We ran DFT-r2SCAN on FrLiPo in P4/nmm and found that its lattice parameter a is 5.233 Å and its c lattice constant is 8.662 Å.
We ran DFT-r2SCAN on a neutral Te vacancy (site 2 of 2) in Hf3Se4Te2 in P3m1 (36-atom cell) and found that its DOS within ~0.4 eV of E<sub>F</sub> is 0.249 states/eV per atom.
We ran SCAN+rVV10 on Cd<sub>6</sub>HgS<sub>5</sub>Se<sub>2</sub> in R3m and found that its computed widest band gap in the vicinity of the Fermi level is 0.351 eV and its computed gap between the highest occupied and lowest unoccupied levels is 0.351 eV.
We ran DFT-PBEsol on a (110)-oriented surface of AuInSb in F-43m (thickness t = 11.8 Å) and found that its vacuum work function is 4.4 eV.